OH⁻-mediated Si–O bond breaking with N(CH₃)₄⁺ participation in the SiO₂ model compound Si(OH)₂F-OSiH₃ in water, reactants plus 3 explicit H2O, preformed etchant complex conc. 1 M, associative mechanism by PBE0-D3(BJ)/SMD//B3LYP-D4 (remark: this method missed its lab check; the change with temperature is unreliable) => log10(k_Eyring/s⁻¹) per bond at 80 °C with 1 mol/L pre-associated etchant 4.4
β-Si3N4(0001) with 6.0 NH2 and 6.0 NH per nm², band of the C-O stretch of CO bonded to Mo (the lower in wavenumber of 2 such; 4 modes per cell) at the reacting site after the step Mo(CO)6 → Mo(CO)5* + CO, 1.5 nm² cell by r²SCAN+rVV10 (remark: such values missed their lab check in r2SCAN+rVV10; the product may have lower forms) => harmonic vibrational frequency of the band's lowest mode 1974 cm^-1, highest harmonic frequency in the band 2030 cm^-1
amidine formation on Ru(0001) via Me-amd(ad) + H₂O(ad) → HMe-amd(ad) + OH(ad), HMe-amd: N,N'-dimethylacetamidine, Me-amd: N,N'-dimethylacetamidinate by optB88-vdW//rev-vdW-DF2 (remark: the same calculation in rev-vdW-DF2 missed its lab check) => activation barrier with respect to the separately adsorbed reactants 0.22 eV
Mg at the fcc Cu Σ13 (320)[001] symmetric tilt boundary, Cu-site substitution, d = 1.3 Å from the GB plane, GB area per solute 0.69 nm² by r2SCAN (remark: this method missed its lab check) => E_seg relative to a substitutional site in bulk Cu (negative if bound) -0.15 eV
gas-phase reaction Ge(SiH3)Cl3 → Ge(SiH3)Cl2 + Cl by r²SCAN-D4//PBE0-D3(BJ) => bond dissociation energy at 298 K (as an enthalpy) 369.9 kJ/mol
MoCl5 adsorbed on bare TiN(100), coverage 0.86 per nm², intact by r²SCAN+rVV10 => sum of the net atomic Bader charges over the adsorbate -1.43 e, work function shift upon adsorption 2.37 eV, modulus of the adsorbate's Hirshfeld-projected spin magnetic moment 2.07 μ_B
reactant complex of the gas-phase oxidative addition Ru(tmm)(CO)2 + SiH2Cl2 → Ru(SiH2Cl)(tmm)Cl(CO)2, singlet; tmm: trimethylenemethane by ωB97X-D3(BJ) => ΔS with respect to the free reactants at 298 K and 1 bar -179.3 J/(mol K), length of the additional Ru-H bond between the two reactants 1.65 Å, Ru-H Mayer bond order (extra bond between the reactants) 0.50, length of the additional C-Si bond between the two reactants 2.85 Å, C-Si Mayer bond order (extra bond between the reactants) 0.15, net Hirshfeld charge on the first reactant moiety 0.19 e
the gas-phase ion-pair formation e⁻ + Sb(NH2)2 → Sb(NH2)⁺ + NH2⁻ + e⁻ by CCSD(T)//ωB97X-D3(BJ) (remark: not checked against measurements) => thermochemical threshold at 0 K 9.18 eV
zinc-blende AsGa, phosphorus at the gallium position (P_Ga), lowest-energy structure taken separately for each charge by HSE06 (remark: the same atoms are lower as another defect) => ΔE^f (q = 0, hydrostatic, ΔV/V_0 = -1.5%) -9 meV, ΔE^f (q = 0, hydrostatic, ΔV/V_0 = +1.5%) 4 meV, formation energy relative to the unstrained crystal at -2% biaxial strain in the (001) plane, most stable orientation, defect charge 0 -27 meV, formation energy relative to the unstrained crystal at +2% biaxial strain in the (001) plane, most stable orientation, defect charge 0 -5 meV, change in defect formation energy at -1% strain under uniaxial stress along [110] for charge state 0, most favorable orientation -32 meV, change in defect formation energy at +1% strain under uniaxial stress along [110] for charge state 0, most favorable orientation -28 meV
clean (111) surface of platinum, C atom (in C3H9Si; bonded to 3 H and Si; one of 3 alike) of the adsorbed product of the step SiMe3(NMe2) → SiMe3* + NMe2*, coverage = 0.94/nm2 by PBEsol ΔSCF on r²SCAN+rVV10 geometries (remark: not checked against measurements; the program warned about the relaxation's electronic state; the product may have lower forms) => C 1s BE shift from C attached to 3 H and one Si in TMSDMA vapor, after addition of the adsorbate-free substrate's work function -0.80 eV
polar Pca2₁ ZrO₂ with cation-site fractions of 3.12% Lu and 3.12% Nb, zero stress, one Zr₃₀LuNbO₆₄ special quasirandom structure (SQS) by LDA => orientationally averaged static dielectric constant, clamped cell 24.8, ε_aa(0) at fixed strain, a being the long axis 21.6, strain-clamped static dielectric constant ε_bb 27.1, static k value along the polar c axis at fixed strain 25.7
post-reaction complex of the gas-phase protolysis CuCl + HI → CuI + HCl, calculated as a singlet by PW6B95-D3(BJ)//ωB97X-D3(BJ) (remark: not checked against measurements) => relative enthalpy ΔH at 298 K (isolated reactants taken as zero) -110.6 kJ/mol
Ta3 adsorbed on single-layer 1T-PtSe₂, lowest energy found, reactions with the surface allowed by r²SCAN+rVV10 (remark: an atom lies within the surface; it reacts with the surface, and a lower structure may well be missing) => shortest Ta-Ta internuclear distance in the cluster 3.20 Å, nearest-neighbor distance to a surface Se atom 2.46 Å, q_B(cluster) 5.15 e, μ_spin(cluster), Hirshfeld 0.0 μ_B, cluster adhesion energy referenced to the unrelaxed gas-phase cluster in its supported shape (positive means bound) 21.11 eV
clean (110) surface of molybdenum, C atom (in C4H4S; bonded to H and 2 C, and to Mo of the surface; C-C 1.43 to 1.44 Å, C-surface Mo 2.25 Å) of reacted thiophene (rearranged), coverage = 0.89/nm2 by PBEsol ΔSCF on r²SCAN+rVV10 geometries (remark: not checked against measurements; other products may be lower) => core-level C 1s binding-energy shift (relative to C bonded to H and 2 C in gaseous thiophene, after adding the adsorbate-free surface's work function) -1.41 eV
surface-bound Al(CH₃CH(CH₂)CH₃)3 on CoAl (110), Al/Co-terminated by detailed balance with unit sticking on optB88-vdW//rev-vdW-DF2 (remark: the same calculation in rev-vdW-DF2 missed its lab check on binding energies; some starts fell apart, so it may be short-lived) => common logarithm of the desorption rate coefficient k_des in s⁻¹ at 200 °C -1.0, common logarithm of the desorption rate coefficient k_des in s⁻¹ at 300 °C 2.5, common logarithm of the desorption rate coefficient k_des in s⁻¹ at 400 °C 5.0
interstitial H in amorphous In-Ga-Zn-O with an In:Ga:Zn atomic ratio of 3:2:1, mean over samples by HSE06 (relaxed in HSE06) (remark: a learned potential made the glass; not checked against measurements; the RPA puts such levels lower in energy; some of its traps are shallow in r2SCAN, and may ionise in a larger cell) => energy of the conduction band minimum relative to the (+1/-1) transition level, between each charge state's most favourable site -0.56 eV
electron ionization of gaseous Sn(SH)₄ with neutral loss of Sn(SH)₃ to leave SH⁺ and 2 free electrons by PBE0-D3(BJ)//ωB97X-D3(BJ) (remark: not checked against measurements) => thermochemical threshold at 0 K 13.18 eV
O-site vacancy in amorphous quaternary In–Ga–Zn–O, In:Ga:Zn = 5:1:3 by HISS (remark: a learned potential made the glass; not checked against measurements) => standard deviation across samples of the long-range diffusion barrier starting from the lowest-energy site, charge +2 0.21 eV
low-cristobalite SiO₂ (101) facet terminated by single silanols at 4.9/nm², C atom (in C6H16NSi; bonded to 2 H, N and C; one of 2 alike) of the adsorbed product of the step O-H* + SiMe3(NEt2) → O-SiMe2(NEt2)* + CH4, coverage = 0.61/nm2 by HSE06 ΔSCF on r²SCAN+rVV10 geometries (remark: not checked against measurements; the product may have lower forms) => core-level C 1s binding-energy shift (relative to C bonded to 2 H, N and C in gaseous SiMe3(NEt2)) 0.02 eV
antipolar Pbca polymorph of ZrO₂ co-substituted with yttrium (6.25% of metal sites) and titanium (3.12% of metal sites) and compensated by oxygen vacancies (1.56% of oxygen sites), zero stress, one Zr₂₉Y₂TiO₆₃ special quasirandom structure (SQS) by LDA (remark: not checked against measurements) => shortest cell edge in the pseudocubic setting 5.010 Å, b_pc (a_pc ≤ b_pc ≤ c_pc) 5.031 Å, maximum pseudocubic lattice parameter 5.215 Å
alpha-Al₂O₃ [R3̄c, no. 167], vacancy-hydrogen pair (v_Al–Hᵢ), charge -1, spin 1/2, about C1 symmetry, nucleus: Al with 6 O at 1.84 to 1.99 Å, 1.87 Å from the atom with the most spin by HSE06 (remark: the isotropic part lacks core polarization) => smallest-magnitude principal component of A(²⁷Al) -16.8 MHz, aluminum-27 A-tensor principal value ranked second by magnitude -20.6 MHz, largest-magnitude principal value of the ²⁷Al hyperfine tensor -20.8 MHz
the aqueous cleavage of the Ga-As bond of Ga(OH)2(H2O)-AsH2 (a cluster model of GaAs) by HF, 3 further explicit waters, etchant at 1 mol/L, a path on which the metal first binds the new group by ωB97M-V/SMD//B3LYP-D4 (remark: this method missed its lab check; includes the metal's uptake of water; the metal may hold too few waters) => free energy of the product complex with respect to the isolated reactants at 25 °C -11.9 kJ/mol
orthorhombic Pbcn (non-polar) HfO₂ doped with W at a 12.5% cation-site fraction, charge balanced by cation vacancies at a 6.25% cation-site fraction, zero stress, one Hf₂₆W₄O₆₄ special quasirandom structure (SQS) by PBEsol (remark: not checked against measurements) => energy referenced to the polar Pca21 structure 2.3 meV per formula unit
C at the fcc Rh Σ5 (210)[001] symmetric tilt GB, area per solute atom of 0.81 nm² by r2SCAN (remark: this method missed its lab check) => ΔE_seg for the lowest-energy segregation site, bulk Rh interstitial reference (negative = attractive) -1.05 eV
GaMg₃Ni₂ [Fd3̄m, no. 227], r2SCAN-relaxed structure by LAK + Boltzmann transport with a constant mean free path (remark: the same calculation in r2SCAN missed its lab check) => apparent carrier concentration from the magnitude of the mean Hall coefficient at 295 K 14.0 ×10²² cm⁻³, Hall mobility at 295 K divided by the mean free path in nm 0.302 cm²/Vs
polar orthorhombic HfO₂ (space group Pca2_1) with 6.25% of the cations replaced by V and 3.12% of the anions replaced by N, cell and ions relaxed to zero stress, single Hf₃₀V₂O₆₂N₂ SQS cell, single-domain state, 1 along the long axis, 3 along P measured from the fluorite phase by LDA (remark: not checked against measurements) => e33 -1.92 C m⁻², e31 -2.36 C m⁻², e32 -1.93 C m⁻², e15 -0.44 C m⁻², e24 0.66 C m⁻²
gas-phase dissociation Pt(OAc)⁺ → Pt + OAc⁺ (rearranged) by ωB97M-V//ωB97X-D3(BJ) (remark: not checked against measurements; a ground state's spin is unsure) => fragmentation energy at 0 K 2.61 eV
CHCHCCHCH* dissociation to CHCHC* + C₂H₂* on NiSi₂(111)-Si by rev-vdW-DF2 (remark: this method missed its lab check) => E_a from the adsorbed reactant 1.80 eV
alpha-GaN, boron-boron pair (B_Ga–B_Ga), charge +1, spin 1/2, about C1 symmetry, nucleus: B with 4 N at 1.60 to 1.66 Å, part of the defect, 1.6 Å from the atom with the most spin by DD-PBE0 on HSE06 geometries => a_iso(¹¹B) -21.6 MHz, A_dip(¹¹B) (A∥ = A_iso + 2A_dip) 2.69 MHz, C_Q(¹¹B) -0.26 MHz, net spin within the atom's Voronoi cell -0.011 electrons
gaseous Hf(NEt2)3⁻, singlet, anion of: tris(diethylamido)hafnium by ωB97X-D3(BJ) (remark: more diffuse functions might bind the anion more) => distance from the hafnium centre to a ligand nitrogen atom 2.069 Å, minimum bond angle θ(N–Hf–N) 106 °, θ_max(N–Hf–N) 115 °
the reaction HI* → H* + I* on Al/Ni-terminated NiAl(110) precovered with 4.3 I per nm², 0.94 nm² cell by RPBE//rev-vdW-DF2 (remark: not checked against measurements) => ΔE_r (each adsorbed species calculated separately) -0.66 eV
wurtzite Al₀.₆₇Sc₀.₃₃N with Mg on 6.25% of the cation sites and compensating vacancies on 2.08% of the N sites, zero stress, one Al₂₉Sc₁₆Mg₃N₄₇ special quasirandom structure (SQS) by PBEsol (remark: the same calculation in r2SCAN+rVV10 missed its lab check) => electromechanical coupling coefficient k_t² 28.8 %